Within SevenNet-0 (machine-learned potential), Ga3AsP2 (space group P3m1) is found to have an average volume per atom of 21.7 Å³ per atom.
SnSiO4 (space group P-3m1) was studied in DFT-PBE, where its average volume per atom equals 22.4 Å³ per atom.
Ag₂In₂TeSe₃ (space group Fmm2) was studied in DFT-PBEsol, where its average volume per atom equals 28.6 Å³ per atom.
Within PET-OMat-S (machine-learned potential), GeSi₂O₆ (space group C2) (-1% uniaxial strain along [001]) is found to have an average volume per atom of 13.6 Å³ per atom.
Within MACE-MPA-0 (machine-learned potential), the lead zirconium titanium oxide Pb₂ZrTiO₆ (space group Pmm2) (-1% biaxial strain in the (001) plane) (remark: doubtful: it relaxed to a cell whose proportions differ from the given one's by over 8%) is found to have an average volume per atom of 14.9 Å³ per atom.
the scandium indium nitride Sc₅InN₆ (space group Cmmm) (+0.75% biaxial strain in the (100) plane) was studied in PET-OMAD-S (machine-learned potential), where its average volume per atom equals 11.5 Å³ per atom.
Within SevenNet-l3i5 (machine-learned potential), the strontium copper oxide SrCu₂O₂ (space group I4₁/amd) is found to have an average volume per atom of 15.0 Å³ per atom.
Within PET-OMat-S (machine-learned potential), the tin germanide Sn₃Ge₁₃ (space group P3m1) is found to have an average volume per atom of 26.3 Å³ per atom.
Within SevenNet-l3i5 (machine-learned potential), the sodium calcium lutetium selenide Na₃CaLuSe₄ (space group P-43m) is found to have an average volume per atom of 30.7 Å³ per atom.
Within PET-OMAD-S (machine-learned potential), SiGe (space group P-6m2) is found to have an average volume per atom of 21.2 Å³ per atom.
the scandium aluminum nitride ScAlN₂ (space group P3m1) was studied in DFT-PBE, where its average volume per atom equals 12.6 Å³ per atom.
Within DFT-PBEsol, the strontium zirconium titanium oxide Sr₂ZrTiO₆ (space group Fm-3m) (+2% biaxial strain in the (111) plane) is found to have an average volume per atom of 13.2 Å³ per atom.